DFT results

- Ta3Mo (space group P21/m), (010) surface, 9.2 Å film: r2SCAN+D3(BJ)+SOC (remark: doubtful: it includes the strain energy of another functional's geometry) surface energy 3.15 J/m²
- FePd6Zn5 (space group C2/m), (100) surface, 6.5 Å film: HSE06 (remark: doubtful: it includes the strain energy of another functional's geometry) surface energy 1.23 J/m²